We ran PBEsol on a (11-20) slab of gallium aluminum nitride GaAl2N3 (P3m1) (thickness t = 7.8 Å) and found that its EA is 3.6 eV. When the (11-20) surface of BaSrO2 (R-3m) (9.6 Å film) is calculated with r²SCAN, the EA is 1.0 eV. When a (010) slab of calcium vanadium oxide CaV2O6 (C2/m) (thickness t = 3.7 Å) is calculated with PBE, the EA is 4.7 eV. We ran HSE06@PBE on a (11-20) slab of SnGe2SeTe2 (P3m1) (thickness t = 8.4 Å) and found that its EA is 3.9 eV. We ran optB88-vdW on a (110) slab of CdSnP2 chalcopyrite (thickness t = 8.3 Å) and found that its EA is 4.5 eV. As measured, CdSnP2 (chalcopyrite, I-42d) has an electron affinity of 4.41 eV. When a (110) slab of rock-salt MgO (thickness t = 9.0 Å) is calculated with PBE0@PBE, the EA is 2.1 eV. In the lab, MgO (Fm-3m) shows an electron affinity of 0.85 eV. We ran PW91 on a (010) slab of AlBN2 (Pmc21) (thickness t = 5.0 Å) and found that its EA is 3.3 eV. When a (11-20) slab of CuPt-ordered InGaSb2 (R3m) (thickness t = 6.8 Å) is calculated with HSE06, the EA is 4.3 eV. We ran PBE on a two-dimensional crystal of tin oxide SnO (remark: doubtful: the cells may differ in a second way, such as a distortion that only some of them made, so their differences needn't come from the stated change) and found that its EA is 2.5 eV. When a (11-20) slab of cadmium mercury zinc sulfide CdHgZn3S5 (R3m) (thickness t = 7.8 Å) is calculated with PBEsol, the EA is 4.3 eV. When a sheet of PbCl2 is calculated with PBEsol, the EA is 4.5 eV. When a sheet of AlCl3 (C2/m) (2 layers) is calculated with PBE+D3, the EA is 2.5 eV. We ran LDA+U on a sheet of ZnBi2Se4 (R-3m) (1 layer) and found that its EA is 5.0 eV. When a (100) slab of magnesium cadmium sulfide Mg4CdS5 (I-4m2) (thickness t = 8.1 Å) is calculated with HSE03, the EA is 3.2 eV. When a sheet of Hf2ZrSe6 (C2/m) (2 layers) is calculated with PBE+D3(BJ), the EA is 5.1 eV. We ran LDA on a (100) slab of wurtzite-derived MgGeN2 (thickness t = 13.7 Å) and found that its EA is 3.6 eV.